α-Al2O3 (R-3c), Cd on Al's site, charge -1, no free-carrier scattering, 1e20 defects/cm³
functional: r²SCAN + T-matrix and Boltzmann transport
remark: this method missed its lab check on dopants that give free carriers; the defect's scattering is probably a little low
mean phonon-defect scattering rate from the force-constant change alone (2 THz): 0.37 ns⁻¹
mean phonon-defect scattering rate from the force-constant change alone (3 THz): 2.0 ns⁻¹
mean phonon-defect scattering rate from the force-constant change alone (4 THz): 7.5 ns⁻¹
mean phonon-defect scattering rate from the force-constant change alone (6 THz): 93 ns⁻¹
mean phonon-defect scattering rate from the force-constant change alone (8 THz): 110 ns⁻¹
mean phonon-defect scattering rate from the force-constant change alone (12 THz): 150 ns⁻¹

neutral Zn atom interacting with a neutral Cs atom in vacuum, lowest electronic state found, positive when Cs carries the partial positive charge
functional: scalar-relativistic r²SCAN
dipole moment (1.3 Å apart): 5.87 D
dipole moment (1.4 Å apart): 6.23 D
dipole moment (1.5 Å apart): 6.50 D
dipole moment (1.6 Å apart): 6.69 D
dipole moment (1.8 Å apart): 6.92 D
dipole moment (2 Å apart): 7.04 D

Br loss from adsorbed MoBr2 to give MoBr* and Br* on β-Mo2N(001) with Mo/N termination
functional: harmonic transition-state theory on RPBE//rev-vdW-DF2
log10 of the forward rate constant in s⁻¹ (200 °C): 7.3
log10 of the forward rate constant in s⁻¹ (300 °C): 8.3
log10 of the forward rate constant in s⁻¹ (400 °C): 8.9
log10 of the backward rate constant in s⁻¹ (300 °C, per site at unit coverages): 7.9

vacuum-separated HfO2 (110) slab containing 8 cation layers and constructed from the monoclinic structure (space group P21/c), pristine surfaces, 2D lattice optimized, areas of the initial as-cut cell
functional: r²SCAN+rVV10
remark: not checked against measurements
spacing between cation layers 1 and 2 (counted from the surface, mean of both faces): 1.244 Å
spacing between cation layers 2 and 3 (counted from the surface, mean of both faces): 2.252 Å
spacing between cation layers 3 and 4 (counted from the surface, mean of both faces): 1.429 Å
spacing between cation layers 4 and 5 (counted from the surface, mean of both faces): 2.160 Å

gaseous ZnEt(tBu)⁺, doublet, cation of: (tert-butyl)(ethyl)zinc
functional: ωB97X-D3(BJ)
Hirshfeld charge on the Zn atom: 0.59 e
Hirshfeld charge on the ethyl ligand: 0.02 e
Hirshfeld charge on the tert-butyl ligand: 0.39 e
Hirshfeld spin population on the Zn atom: 0.10
Hirshfeld spin population on the ethyl ligand: 0.18
Hirshfeld spin population on the tert-butyl ligand: 0.73

amorphous Si3N4 film surface with NH2 and NH site densities of 4.3 and 4.3 nm⁻², respectively, GeCl4 adsorbed, in-plane cell area 1.16 nm²
functional: HSE06-D3(BJ)//r²SCAN+rVV10
remark: not checked against measurements; includes a surface proton's move; one patch of a glass that a learned potential made; the slab has a lower form
molecular adsorption energy (negative if bound): -1.35 eV

amorphous InGaZnO4 quenched at 270 K/ps, O atom (bonded to 3 In and 1 Ga at 1.90 to 2.36 Å), pristine structure from quench run 3
functional: LAK on r²SCAN geometries
remark: such values missed their lab check; a learned potential made the glass
quadrupole coupling C_Q of ¹⁷O: -2.76 MHz

zircon-type HfSiO4, point defect Ge_Hf, defect charge of -2
functional: r²SCAN
remark: such values missed their lab check, which had only other elements
initial-state Hf 4f binding-energy shift from the perfect crystal (mean over 4 atoms 3.6 Å from the defect's centre): -0.74 eV

electron-impact ion-pair formation from gas-phase OsO2Cl giving OsOCl⁺ and O⁻
functional: CCSD(T)//ωB97X-D3(BJ)
remark: not checked against measurements; some of this molecule's thresholds have a large triples correction; a ground state's spin is unsure
thermochemical threshold energy at 0 K: 13.94 eV

Si(100)-(2×1):H with one H per dimer atom, etch step (*Si)2(*SiH)SiH + HCl(g) → (*Si)(*SiH)SiHCl + *SiH (HCl breaking the Si-Si back bond; biaxially strained by +2%), A_cell = 1.23 nm²
functional: HSE06-D3(BJ)//r²SCAN+rVV10
remark: its k-points omit Γ, so the gap may be too wide
calculated gap of the thin slab with its surface states (before the step): 2.08 eV
highest occupied level of the slab (before the step, relative to vacuum): -5.67 eV
lowest unoccupied level of the slab (before the step, relative to vacuum): -3.59 eV
calculated gap of the thin slab with its surface states (at the transition state): 2.02 eV
calculated gap of the thin slab with its surface states (with the products adsorbed): 2.18 eV

the reaction Mo(N(CH3)2)4* → Mo(N(CH3)2)3* + N(CH3)2* on Mo(110)
functional: harmonic transition-state theory on rev-vdW-DF2
remark: this method missed its lab check on barriers
log10 of the forward rate constant in s⁻¹ (200 °C): 12.4
log10 of the forward rate constant in s⁻¹ (300 °C): 12.5
log10 of the forward rate constant in s⁻¹ (400 °C): 12.6
log10 of the backward rate constant in s⁻¹ (300 °C, per site at unit coverages): -2.4
log10 of the reaction probability per collision from the gas (300 °C): 0.0

adsorbate-free Ge(100)-p(2×2), buckled dimers, etch step (*Ge)2(*GeBr)GeBr → (*Ge)2GeBr2 + *Ge (Br moving from its neighbour; once the site has reacted with 1 Br2), 1.28 nm² slab cell
functional: r²SCAN+rVV10
remark: not checked against measurements; other bonds change too; the product isn't quite the equation's
reaction energy: 0.28 eV

h-BN-like GaN with 16.7% B substitution on the cation sublattice, layers constrained to be planar, relaxed lattice parameters and positions (zero stress), one Ga40B8N48 SQS, no configurational averaging
functional: r²SCAN+rVV10
remark: not checked against measurements
energy relative to the wurtzite phase: 397.3 meV per formula unit

first transition state in the aqueous cleavage of the Ta-N bond of TaO(OH)2-NHTaO(OH)2 (a cluster model of the oxidised surface of a nitride of Ta) by F⁻, 3 further explicit waters, etchant at 1 mol/L, a path on which the metal first binds the new group; at this point: Ta-F forms and H transfer
functional: ωB97M-V/SMD//B3LYP-D4
Ta-N Wiberg bond order (bond to the leaving group): 0.44
intrinsic atomic orbital charge on the central Ta: 1.89 e
intrinsic atomic orbital charge on the leaving N: -0.96 e
Ta-F Wiberg bond order (forming bond): 0.06

I transfer from adsorbed cyclo[CH(SiI2)CHCHCHCH] to the Si-terminated IrSi(011) surface (indexed with b < a < c) to form adsorbed cyclo[CH(SiI)CHCHCHCH]
functional: r²SCAN+rVV10//rev-vdW-DF2
remark: not checked against measurements
reaction energy (each species adsorbed separately): -0.25 eV

gas-phase reaction Mo(Me-amd)3 → Mo(Me-amd)2 + Me-amd, Me-amd: N,N'-dimethylacetamidinato
functional: a collision-limit estimate on r²SCAN-D4//PBE0-D3(BJ)
remark: not checked against measurements
log10 of an upper bound on the high-pressure rate constant in s⁻¹ (200 °C): -17.1
log10 of an upper bound on the high-pressure rate constant in s⁻¹ (300 °C): -10.7
log10 of an upper bound on the high-pressure rate constant in s⁻¹ (400 °C): -6.1

amorphous oxide with a metal composition of In:Ga:Zn = 5:1:6, O atom (bonded to 3 In and 1 Zn; 3.64 Å from the defect) at interstitial H (charge +1; as a hydroxyl; nearest metals Zn at 2.5 Å, In at 2.6 Å, In at 2.7 Å, In at 3.1 Å and Ga at 3.2 Å)
functional: r²SCAN
remark: such values missed their lab check; a learned potential made the glass; the sign means little, as η is near 1
quadrupole coupling C_Q of ¹⁷O: -2.35 MHz
field-gradient asymmetry η: 0.91

ZB InP, point defect Sb_P, neutral charge state, defect density 1×10²⁰ cm⁻³
functional: PBEsol (partly with r²SCAN force constants) + T-matrix and Boltzmann transport
remark: the same calculation in r2SCAN missed its lab check
mean phonon-defect scattering rate from the force-constant change alone (0.5 THz): 0.0081 ns⁻¹
mean phonon-defect scattering rate from the force-constant change alone (1 THz): 0.29 ns⁻¹
mean phonon-defect scattering rate from the force-constant change alone (1.5 THz): 12 ns⁻¹
mean phonon-defect scattering rate from the force-constant change alone (2 THz): 27 ns⁻¹
mean phonon-defect scattering rate from the force-constant change alone (3 THz): 0.76 ns⁻¹

diffusion of the Si self-interstitial along the Σ5 (310)[001] symmetric tilt grain boundary in fluorite NiSi2
functional: r²SCAN
remark: not checked against measurements; the defect's lowest form includes an antisite, and might come apart
migration barrier (along [001]): 1.19 eV

a-In-Zn-O (In:Zn = 1:5) containing an H_i defect, N = 150 atoms, sample 3
functional: DD-PBE0 + transition-state theory with r²SCAN prefactors
remark: a learned potential made the glass; the activation energy is too high, to judge by measurements
activation energy of the defect's diffusivity (charge +1, 100 to 400 °C): 1.15 eV
log10 of the diffusivity's Arrhenius prefactor in cm²/s (charge +1, 100 to 400 °C): -1.2

the aqueous cleavage of the Si-O bond of Si(OSi(OH)3)2F-OSi(OH)3 (a cluster model of SiO2) by water, 3 further explicit waters, in pure water, an alternative to the lowest path found, associative path
functional: r²SCAN-D4/SMD//B3LYP-D4
remark: this method missed its lab check
Gibbs energy barrier at 25 °C (largest rise from the reactants or any minimum reached first): 69.1 kJ/mol

reaction RuCl2(CO)3(g) + 3 N2O(g) → Ru(s) + 3 CO2(g) + Cl2(g) + 3 N2(g)
functional: r²SCAN+rVV10//rev-vdW-DF2
remark: this method missed its lab check, putting depositions too far uphill
electronic reaction energy: -6.58 eV
reaction free energy with each gas at 1 bar (200 °C): -8.43 eV
reaction free energy with each gas at 1 bar (300 °C): -8.79 eV
reaction free energy with each gas at 1 bar (400 °C): -9.15 eV

ScIr3B4 (No. 176), r2SCAN-relaxed structure
functional: HSE
product ρλ of resistivity and mean free path (constant mean free path, along a): 69.6 ×10⁻¹⁶ Ω m²
product ρλ of resistivity and mean free path (constant mean free path, along c): 48.9 ×10⁻¹⁶ Ω m²
product ρλ of resistivity and mean free path (constant mean free path, from the conductivity's mean over directions): 61.0 ×10⁻¹⁶ Ω m²

the reaction SiH2I2* → SiHI2* + H* on Ni/Si-terminated NiSi(111) precovered with 2.6 Si per nm², 1.16 nm² cell
functional: RPBE//rev-vdW-DF2
remark: the clean surface's value is doubtful; DFT didn't follow the whole path; it binds differently on the clean surface
energy of the transition state less that on the clean surface, both relative to the gas: 1.18 eV

m-ZrO2, point defect C_O, charge +3, spin 1/2, on the O site with 3 Zr at a mean 2.09 Å, about C1 symmetry, nucleus: O with 4 Zr at 2.14 to 2.32 Å, 2.56 Å from the atom with the most spin
functional: r²SCAN on HSE06 geometries
quadrupole coupling eQVzz/h of ¹⁷O: -0.92 MHz
net spin on the atom (in its Voronoi cell): 0.022 electrons

the gas-phase dissociative ionization e⁻ + GeMeF → GeMe⁺ + F + 2 e⁻
functional: B2GP-PLYP-D3(BJ)//ωB97X-D3(BJ)
remark: not checked against measurements
thermochemical threshold energy at 0 K: 12.39 eV

the reaction CHCC* → CH* + C2* on Mo/Si-terminated tetragonal MoSi2(110)
functional: rev-vdW-DF2
remark: this method missed its lab check; the saddle has no imaginary mode on a rigid slab; a much lower path may exist
activation barrier from the adsorbed reactant: 1.28 eV

wurtzite ZnO (P63mc), Au on Zn's site, charge +2, spin 1/2, about Cs symmetry, nucleus: Zn with 4 O at 1.93 to 2.05 Å, 2.03 Å from the atom with the most spin
functional: HSE
remark: the isotropic part lacks core polarization
isotropic ⁶⁷Zn hyperfine coupling a: -10.4 MHz
axial ⁶⁷Zn hyperfine coupling b (A∥ = a + 2b): 0.50 MHz

amorphous TiO2 at a coverage of 4.1 OH/nm² after conversion of one O-H* site to O-Ru(CO)3(tmm·H)* by Ru(tmm)(CO)3 with no gaseous byproduct, reaction Ru(CO)3(tmm·H)* + H2 → RuH(CO)3(tmm·H)* + H* (with that H on an atom that held the fragment, and then RuC7H8O3 leaves to the gas), in-plane cell area 1.46 nm²
functional: r²SCAN+rVV10
remark: one patch of a glass that a learned potential made
Bader charge of the reacting O atom at the transition state: -1.02 e
Bader charge of the reacting Ru atom at the transition state: 0.99 e

Sr adatom on suspended graphene with a V4 vacancy (a C atom plus its three nearest neighbours), TS for passing through the sheet
functional: r²SCAN+rVV10
distance from the sheet's mid-plane: 0.00 Å
Bader charge of Sr: 1.48 e
Hirshfeld moment of Sr: 0.00 μB
net spin moment: 0 μB
shortest Sr-C distance: 2.43 Å
deformation energy of the sheet: 1.07 eV

polar orthorhombic (Pca21) Hf0.5Zr0.5O2 with Mn on 3.12% of the cation sites and compensating vacancies on 1.56% of the O sites, relaxed lattice parameters and positions (zero stress), one Zr16Hf15MnO63 SQS, no configurational averaging
functional: r²SCAN+rVV10
remark: not checked against measurements
mean optical permittivity: 4.89

reaction Al(iPr-amd)(C2H5)* → Al(C2H5)* + iPr-amd* on Al-terminated θ-CuAl2(001), iPr-amd: N,N'-diisopropylacetamidinate
functional: harmonic transition-state theory on optB88-vdW//rev-vdW-DF2
remark: the same calculation in rev-vdW-DF2 missed its lab check on barriers; DFT didn't follow the whole path
log10 of the forward rate constant in s⁻¹ (200 °C): 1.7
log10 of the forward rate constant in s⁻¹ (300 °C): 3.8
log10 of the forward rate constant in s⁻¹ (400 °C): 5.3
log10 of the backward rate constant in s⁻¹ (300 °C, per site at unit coverages): 4.2